Compound	Space group	Theory	Maximum n-type power factor (direction-averaged, from a model fitted to full matrix elements) [μW/(cm K²)]
1T-PtS2	P-3m1	a model fitted to full electron-phonon transport (PBEsol, on bands fitted to HSE06's, with spin-orbit coupling)	52